DFT results

Formula & System & Functional & Remark & Bader charge on the reacting Cu atom in the transition state [e] & Bader charge on the reacting Ru atom in the transition state [e] & Bader charge on the reacting O atom in the transition state [e] \\
\hline
bare (111) face of copper & reaction RuO4 → RuO3* + O* at a full inhibitor layer of hexafluoroacetylacetone (enol) (bound by Hhfac → C5HO2F6* + ½ H2; 2.7 per nm²), less one molecule per cell,, A = 1.48 nm² per cell & r2SCAN+rVV10 & an unconfirmed saddle; the inhibitors move aside, over an unknown barrier & 0.17 & 1.53 & -1.04 \\